| compound | case | method | remark | NQCC C_Q for ¹⁷O [MHz] | quadrupolar asymmetry |
|---|---|---|---|---|---|
| am-InGaZnO₄ | O atom (bonded to 2 In and 2 Zn; 2.60 Å from the defect) at an O vacancy holding two H (charge +2; as one H on metal and a hydroxyl; the missing O was bonded to 1 In and 2 Ga; nearest metals Ga at 1.9 Å, Ga at 2.1 Å, In at 2.3 Å, Zn at 2.9 Å and Zn at 3.1 Å) | DFT-r2SCAN | such values missed their lab check; a learned potential made the glass; includes a lasting rearrangement of the glass | 1.76 | 0.53 |